First-principles data

At the rev-vdW-DF2 level, SiH3Cl* on Si-terminated CoSi2(111) at a preadsorbed EtCp coverage of 3.4 nm⁻² (in-plane cell area 1.49 nm²) (remark: the layer has a lower arrangement that the search missed) shows a longest Si-H bond length within the adsorbate of 1.49 Å and a Si-Cl bond length within the adsorbate of 2.08 Å.

According to r²SCAN ΔSCF on r²SCAN+rVV10 geometries, a C atom (in C3H7O; bonded to H, O and 2 C) of reacted iPrOH (split into C3H7O (on Ta) and H (on Ta)) on bare θ-TaN(0001), ending in Ta (coverage 1.12 per nm²) (remark: not checked against measurements; the surface is metastable, as it has a lower form; other products may be lower) has a core-level C 1s binding-energy shift (relative to C bonded to H, O and 2 C in gaseous iPrOH, after adding the adsorbate-free surface's work function) of -0.55 eV, an initial-state part of the C 1s shift (relative to C bonded to H, O and 2 C in gaseous iPrOH, after adding the adsorbate-free surface's work function) of 2.01 eV and a final-state (screening) part of the C 1s shift (relative to C bonded to H, O and 2 C in gaseous iPrOH, after adding the adsorbate-free surface's work function) of -2.56 eV.

At the r²SCAN+rVV10//rev-vdW-DF2 level, the reaction NiI* → Ni* + I* on Ni/Si-terminated NiSi(010) (axes b < a < c) (remark: the same calculation in rev-vdW-DF2 missed its lab check) shows an activation barrier from the adsorbed reactant of 0.27 eV.

According to ωB97M-V//ωB97X-D3(BJ), the gas-phase insertion MoHCp(CO)3 + SiH2 → Mo(SiH3)Cp(CO)3 has a Eckart tunneling factor at the highest transition state (100 °C) of 1, a Eckart tunneling factor at the highest transition state (200 °C) of 1, a Eckart tunneling factor at the highest transition state (300 °C) of 1 and a Eckart tunneling factor at the highest transition state (400 °C) of 1.

According to ωB97X-D3(BJ), gaseous TiCl4(py)⁻ (doublet, anion of: tetrachloro(pyridine)titanium) has a zero-point energy of 2.618 eV.

At the HSE06 level, a near-interface In vacancy at HfO2 on In-terminated InAs(001) (0.2 Å into the InAs from interface 2, the lower cation-terminated (001) face of InAs against HfO2, at a site bonded to 2 As + 3 O, Fermi level at the VBM of InAs, against tetragonal In) (remark: one site in one model; includes a wider rearrangement of the stack; the carrier is trapped on other atoms nearby; the defect moves or rebonds away from this site; not converged with the cell's size; a hybrid's energy for a metal is a doubtful reference; not checked against measurements) shows a formation energy (charge 0) of 2.79 eV.

At the HSE06 level, a Mo substitutional on Ti in rutile TiO2 (P42/mnm) (charge -1, spin 3/2, about D2h symmetry, nucleus: Ti with 6 O at 1.90 to 2.01 Å, 2.95 Å from the atom with the most spin, mean of 2 alike) (remark: hardly checked against measurements for such a metal; much of the isotropic part may be the PAW potential's error; the orbital term is left out, and may be large) shows an isotropic ⁴⁷Ti hyperfine coupling a of -0.45 MHz.

At the PBEsol level, Ti_4 cluster on monolayer MoSe2 (adsorbed without reacting with the surface) (remark: the same calculation in r2SCAN+rVV10 missed its lab check; rests on an intact structure that is metastable against reacting with the surface) shows an energy of the heaped or upright form less the flat-lying form of -0.18 eV.